DFT results

When an extra Sb atom in amorphous La2O3 (charge +1, mean over cells' lowest sites) is calculated with r²SCAN (remark: this method missed its lab check; a learned potential made the glass), the distance from Sb to its nearest atom is 2.01 Å.